When V2Sn3Te10 in C2/m, No. 12 is calculated with DFT (PBEsol), the E_f is -0.18 eV atom⁻¹. We ran r2SCAN+rVV10 on Mn10FeOs in P1, No. 1 (remark: doubtful: it includes the strain energy of another functional's geometry) and found that its E_f is 0.39 eV atom⁻¹. When a sheet of TiSnSe2Te2 in P2/m (1 layer) is calculated with r2SCAN+D3(BJ), the E_f is -0.53 eV atom⁻¹. When PtCu6 in I4/mmm, No. 139 is calculated with HSE06 hybrid DFT (remark: doubtful: it includes the strain energy of another functional's geometry), the E_f is -0.05 eV atom⁻¹.